The initial uptake of bis(ethylcyclopentadienyl)ruthenium after the inhibitor 1,2-ethanedithiol (100 Pa; a full layer wherever it stays) on uncovered Ru(0001) compared with a SiOCH surrogate, methylated amorphous SiO2 carrying 2.8 Si-bound CH3 and 1.4 OH per nm² (gas-phase precursor at a pressure of 10 Pa) was studied in transition-state theory on rev-vdW-DF2//r2SCAN+rVV10 (no better than guessing on published processes) (remark: this method missed its lab check on sticking probabilities; first steps on ideal surfaces, not a film's selectivity; one patch of a glass that a learned potential made; the slab may have a lower form; this approach missed its lab check on selectivity; uptake on Ru(0001) is rough; uptake on SiOCH may be too high), where its base-10 logarithm of the uptake rate on Ru(0001) relative to SiOCH at 250 °C equals 9.1 and its base-10 logarithm of the uptake rate on Ru(0001) relative to SiOCH at 350 °C equals 6.9.